Simulation summary

Crystal  Theory  Energy change from the start [eV]
Si: the Si(001) surface with 2 O and 4 H added, and 2 Si removed, structure 54592c  r²SCAN  -0.68
Al2O3: the α-Al2O3(0001) surface with 2 F and 2 H added, structure 01e59d  Ours   (PBEsol)  0.28
HfO2: polar orthorhombic HfO2 with 1 N, 1 Zr and 1 H added, and 1 Hf and 1 O removed, structure aec241  Ours   (PBEsol)  0.63
SiO2: α-quartz with 1 N, 2 Na and 2 H added, and 1 O removed, in charge state +1, structure 96d1e5  Ours   (PBEsol)  0.22
SiC: 4H-SiC with 1 O added, and 2 C and 1 Si removed, in charge state +2, structure 3b013c  Ours   (PBEsol)  -2.56
Ru: the Ru(0001) surface with 2 Cl and 1 Cu added, and 1 Ru removed, structure bf00c2  Ours   (PBEsol)  -0.24
GaN: the GaN(10−10) surface with 2 N and 4 H added, structure a13884  Ours   (PBEsol)  -0.83
ZrO2: monoclinic ZrO2 with 2 Cl and 1 F added, and 2 O removed, in charge state +1, structure 3c6076  r²SCAN  -2.17
WS2: monolayer WS2 with 4 O added and 1 S removed, structure 36c43d  r²SCAN  -0.72
GaAs: GaAs with 2 N and 1 O added, and 1 As removed, in charge state +1, structure ba652e  Ours   (PBEsol)  -0.93
BN: monolayer hexagonal BN with 1 C and 1 O added, and 3 B removed, structure 38be5b  r²SCAN  -10.25
AlN: AlN with 1 C and 2 O added, and 2 N removed, in charge state −2, structure 11a5a7  Ours   (PBEsol)  -0.35
In2O3: In2O3 with 1 F and 2 H added, structure f8e3c7  Ours   (PBEsol)  -0.43